Computed values

the reaction Ru(C6H6)(tmm)* → Ru(tmm)* + C6H6* on Ru(0001) precovered with 10.1 H per nm², 1.59 nm² cell, tmm: trimethylenemethane by harmonic transition-state theory on rev-vdW-DF2 (remark: this method missed its lab check on clean surfaces' barriers; the search may have missed a lower arrangement of the layer; any barrier to entering the layer is left out; DFT didn't follow the whole path; may be too fast, as any rise to the separated fragments isn't counted) -> log10 of the reactive sticking coefficient at 300 °C, neglecting site blocking by the layer -0.5
*CH$_3$CH$_2$I → *C$_2$H$_5$ + *I on Rh(111) predosed with iodine to 5.0 atoms nm⁻², surface cell area 1.01 nm² by harmonic transition-state theory on r²SCAN+rVV10//rev-vdW-DF2 (remark: the same calculation in rev-vdW-DF2 missed its lab check on clean surfaces' barriers; any barrier to entering the layer is left out; the slab's lower magnetic state isn't used) -> log10 of the reactive sticking coefficient at 300 °C, neglecting site blocking by the layer -3.8
decomposition of surface-bound CH$_3$OH to surface-bound CH$_3$O and H on Mo(321) with 3.0 coadsorbed (CH$_3$)$_3$CN per nm², surface cell area 1.67 nm² by harmonic transition-state theory on r²SCAN+rVV10//rev-vdW-DF2 (remark: the same calculation in rev-vdW-DF2 missed its lab check on clean surfaces' barriers; the layer has a lower arrangement that the search missed; the search may have missed a lower arrangement of the layer; any barrier to entering the layer is left out) -> log10 of the reactive sticking coefficient at 300 °C, neglecting site blocking by the layer 0.0
reaction Ir(EtCp)(cod)* → Ir(EtCp)* + cod* on Ir(211) precovered with 7.7 NH per nm², 1.82 nm² cell, cod: 1,5-cyclooctadiene by harmonic transition-state theory on r²SCAN+rVV10//rev-vdW-DF2 (remark: the same calculation in rev-vdW-DF2 missed its lab check on clean surfaces' barriers; the path may rise further; only an estimate, as no saddle converged; may be too fast, as any rise to the separated fragments isn't counted) -> log10 of the reactive sticking coefficient at 300 °C, neglecting site blocking by the layer -15.1